{"formula": "Be2 Li8 O7 Rb2", "sg": "Cm", "xc": "a learned potential, on a structure that the potential relaxed and DFT didn't", "volume by a learned potential, on a structure that it relaxed and DFT didn't [Å³ per atom]": 10.43, "formation energy by a learned potential, on a structure that it relaxed and DFT didn't [eV per atom]": -2.138, "energy above rivals by a learned potential, on a structure that it relaxed and DFT didn't [meV per atom]": 63}
{"formula": "Be1 Ge2 S6 Sr1", "sg": "P1", "xc": "DD-RSH-CAM with spin-orbit coupling", "calculated band gap [eV]": 4.14}
{"formula": "Ge1 Ni2 Sc1", "sg": "R-3m", "xc": "r2SCAN", "formation energy [eV/atom]": -0.55}
{"formula": "Cu1 K1 S3 Tl4", "sg": "Cm", "xc": "r2SCAN+rVV10", "density [g/cm³]": 6.51, "energy above competing phases [meV/atom]": 85, "cohesive energy [eV/atom]": 3.12}
{"formula": "Cl6 F8 O4", "sg": "P-1", "xc": "r2SCAN+rVV10", "volume [Å³/atom]": 16.8}
{"formula": "Co3 Hf2 Si1", "sg": "P63/mmc", "case": "temperature: 1600", "xc": "PET-MAD, by classical dynamics at 300 K", "linear thermal expansion at 300 K in dynamics under a universal potential [10⁻⁶/K]": 9.1}
{"formula": "NaLuCr2O8", "sg": "I-4m2", "xc": "r2SCAN", "shear modulus [GPa]": 38, "Young's modulus [GPa]": 100}
{"formula": "Al1 Mn3 N1", "sg": "Pm-3m", "xc": "r2SCAN", "density [g/cm³]": 5.62, "cohesive energy [eV/atom]": 4.03, "states at Fermi level [per eV per atom]": 0.23}
{"formula": "Ni1 O8 Sr4 Ta1", "sg": "Cmcm", "xc": "r2SCAN+U", "remark": "the magnetic order is undecided", "net magnetic moment [μB/atom]": 0.07}
{"formula": "Sr2FeTiO6", "sg": "P4/mmm", "xc": "r2SCAN", "bulk modulus [GPa]": 177, "shear modulus [GPa]": 112, "Young's modulus [GPa]": 277}
{"formula": "Li5AlS4", "sg": "P21/m", "xc": "r2SCAN+rVV10", "formation energy [eV/atom]": -1.49}
{"formula": "H3 O3 Y1", "sg": "P63/m", "xc": "PBE", "net magnetic moment [μB/atom]": 0.00}